| Compound | Space group | System | Functional | Surface energy [J/m²] |
|---|---|---|---|---|
| (010)-oriented PbGeO₄ surface | No. 65 | t_film = 6.9 Å | GGA-PBE | 0.53 |
| (110)-oriented TiVFe₂ surface | No. 123 | t_film = 8.1 Å | PET-OMat-S (machine-learned potential) | 2.27 |
| wurtzite ZnO | P63mc | (10-10) surface, 5.7 Å film | GGA-PBE | 0.77 |
| (0001)-oriented Ni₃Sn surface | No. 194 | t_film = 4.3 Å | SevenNet-l3i5 (machine-learned potential) | 1.21 |